{"formula": "tetragonal Sc3AuZn2", "sg": "P4/mmm", "xc": "r²SCAN", "Vzz(Zn) [×10²¹ V/m²]": 0.80, "EFG asymmetry parameter η at the Zn site": 0.00, "Zn NQCC (absolute value) [MHz]": 2.37, "Zn NQR frequency ν_NQR (highest line) [MHz]": 0.710}
{"formula": "tetragonal barium cerium niobate (Ba2CeNbO6)", "sg": "I4/m", "xc": "r²SCAN+U", "Vzz(Ba) [×10²¹ V/m²]": -9.61, "EFG asymmetry parameter η at the Ba site": 0.00, "Ba NQCC (absolute value) [MHz]": 54.9, "Ba NQR frequency ν_NQR (highest line) [MHz]": 27.4, "Vzz(Nb) [×10²¹ V/m²]": 0.40, "EFG asymmetry parameter η at the Nb site": 0.00}
{"formula": "Rb2NaFeOF5", "sg": "I4mm", "xc": "r²SCAN+U", "Vzz(Rb) [×10²¹ V/m²]": -0.83, "EFG asymmetry parameter η at the Rb site": 0.16, "Rb NQCC (absolute value) [MHz]": 2.68, "Rb NQR frequency ν_NQR (highest line) [MHz]": 1.34, "Vzz(Na) [×10²¹ V/m²]": 0.43, "EFG asymmetry parameter η at the Na site": 0.00}
{"formula": "monoclinic La3Ni2Ag4", "sg": "C2/m", "xc": "r²SCAN", "Vzz(Ni) [×10²¹ V/m²]": -5.25, "EFG asymmetry parameter η at the Ni site": 0.96, "Ni NQCC (absolute value) [MHz]": 20.6, "Ni NQR frequency ν_NQR (highest line) [MHz]": 11.8}